Calculated properties

Calculations on monoclinic FeZnOF3 (P21/m, no. 11) with r2SCAN+U yield a theoretical density of 4.58 g/cm^3 and a formation energy with respect to competing phases of 92 meV atom⁻¹.